With DFT (PBE), we obtain for Mo₂Ni [Fm3̄m] (remark: doubtful) a mean Fermi velocity of 3.585 10⁵ m/s.